Calculated properties

- Ag2AlGaS4 (silver aluminum gallium sulfide) (I-4): PBEsol computed minimum direct energy gap 1.372 eV
- intermetallic FePt (P4/nmm): LDA (VWN) D(E) averaged from about 0.2 eV below to about 0.2 eV above E_F 0.911 states/eV per atom, average Fermi velocity 3.512 10⁵ m/s, DOS spin polarization near E_F -21.33 %, largest local magnetic moment (spin contribution) 2.740 μ_B [lab value: FePt (CuAuI type, P4/mmm): ordered moment 2.8 μB (for Fe, 300 K, ordered, moment parallel to c, neutron diffraction)]
- SnCSi (Imm2): PBEsol D(E) averaged from about 0.2 eV below to about 0.2 eV above E_F 0.210 states/eV per atom
- FrKI2 (R-3m): BEEF-vdW θ_D from elastic constants 97.23 K